Crystal & Space group & Theory & Result \\
\hline
monoclinic BaZn$_{3}$Al$_{3}$ & P2$_{1}$/m & r2SCAN & states at the Fermi level 0.32 per eV per atom \\
orthorhombic Ba$_{2}$ZnP$_{2}$ & Cmc2$_{1}$ & r2SCAN+rVV10 & field gradient Vzz (Zn) 12.1 ×10²¹ V/m²; field gradient's asymmetry (Zn) 0.08; quadrupole coupling size (Zn) 35.6 MHz; highest NQR line (Zn) 10.7 MHz \\